Simulation summary

According to rev-vdW-DF2, the bond scission of adsorbed BHI that gives BH* and I* on molybdenum (321) (remark: this method missed its lab check) has an ETS − EIS, with the adsorbed reactant as initial state of 0.02 eV.